[r2SCAN+rVV10] Li2SrPbI6 (lithium strontium lead iodide) in R3: average Bader charge of Li = 0.91 e, average Bader charge of Sr = 1.55 e, average Bader charge of Pb = 1.04 e, average Bader charge of I = -0.74 e
[r2SCAN] Ca2Rh2O7 (calcium rhodium oxide) in Fd-3m (remark: metallic, and in good metals electrons carry most of the heat): K/μ = 2.03, v_l = 7.32 km/s, transverse sound velocity = 3.99 km/s, average elastic wave velocity v_m = 4.45 km/s, Debye temperature = 579 K, minimum lattice thermal conductivity = 1.6 W/mK
[r2SCAN] intermetallic CaMg2Ni2 in I4/mmm: imaginary part of the interband dielectric function at 3 eV = 9.6, imaginary part of the interband dielectric function at 5 eV = 1.9
[r2SCAN] Na2NpF8 (sodium neptunium fluoride) in I4/mmm: magnetisation μ_0M = 0.074 T
[r2SCAN] Ni5RuAl6 in Cmmm: volume per atom = 12 Å³/atom
[r2SCAN] intermetallic AcPtSn2 in Cmcm: volume-normalised absorption cross-section of a small spherical particle in water over 400–700 nm = 16 μm²/μm³, volume-normalised absorption cross-section of a small spherical particle in water over 700–1350 nm = 6.9 μm²/μm³
[r2SCAN] calcium silicon nitride in Pna2_1: V_zz(Ca) = -3.43 ×10²¹ V/m², EFG asymmetry parameter η at the Ca site = 0.54, unsigned quadrupole coupling constant (QCC) of Ca = 3.38 MHz, highest-frequency Ca NQR line = 0.703 MHz, V_zz(Si) = 0.70 ×10²¹ V/m², EFG asymmetry parameter η at the Si site = 0.88
[r2SCAN] intermetallic ZrCu2 in I4/mmm: bare Drude plasma energy = 2.68 eV, lowest bare plasma energy over all polarisations = 1.78 eV, lowest plasmon energy ħω_pl = 13.34 eV, plasmonic quality factor −ε_1/ε_2 at 633 nm = 0.07, solar absorptance of an opaque sample = 45 %, T_vis of a 10 nm film = 22 %
[r2SCAN+rVV10] IrAsS4 in C2/m: mean Bader atomic volume of iridium = 15.2 Å³, mean Bader atomic volume of arsenic = 12.7 Å³, mean Bader atomic volume of sulfur = 21.9 Å³
[r2SCAN] Li3Rh3GeO8 in R-3m: valence-band hole effective mass within the ab plane = 3.1 m0, c-axis hole effective mass = 4.8 m0
[r2SCAN+rVV10] C5H8O5Zn in P2_1/c: K/μ = 2.06, v_l = 4.48 km/s, transverse sound velocity = 2.43 km/s, average elastic wave velocity v_m = 2.71 km/s, Debye temperature = 392 K, minimum lattice thermal conductivity = 1.2 W/mK
[r2SCAN] intermetallic Sr2InSn4 in P2_1/m: Sn 5p orbital occupancy per atom = 2.9, occupied Sn 5p band center relative to the Fermi level = -2.53 eV